MS2 predicts that the neutral arsenic vacancy in SrBe2PAs in I4mm (25-atom cell, from the pure elements) (remark: doubtful: it includes the strain energy of another functional's geometry) has a formation energy of 3.08 eV.
GFN1-xTB (tight binding) gives a neutral sulfur-on-platinum antisite defect in TiPtS4 in P-3m1 (36-atom cell) a calculated largest spacing between adjacent energy levels near the Fermi level of 0.228 eV and a calculated E_LUMO − E_HOMO of 0.228 eV.
B1WC gives Zn6SSe5 in Pmm2 a calculated largest spacing between adjacent energy levels near the Fermi level of 2.439 eV and a calculated E_LUMO − E_HOMO of 2.439 eV.
r2SCAN+D3(BJ) gives a chlorine dopant on a tellurium site (next to 3 Sn) in HfSnSe2Te2 in P3m1 (1 in 8) a N(E) within ~0.4 eV of EF of 0.206 states/eV per atom.